Computed values

transition-state theory on r2SCAN+rVV10 predicts that RuO4 adsorbed on amorphous SiO2 with 4.1 × 10¹⁴ F atoms/cm² (1.45 nm² supercell) (remark: not checked against measurements; one patch of a glass that a learned potential made; the slab has a lower form) has a Arrhenius activation energy of molecular desorption (250 °C) of 0.40 eV, a log10 of the prefactor of molecular desorption in s⁻¹ (250 °C) of 15.2, a log10 of the rate constant of molecular desorption in s⁻¹ (150 °C) of 10.4, a log10 of the rate constant of molecular desorption in s⁻¹ (250 °C) of 11.3, a log10 of the rate constant of molecular desorption in s⁻¹ (350 °C) of 11.9 and a log10 of the rate constant of molecular desorption in s⁻¹ (450 °C) of 12.3.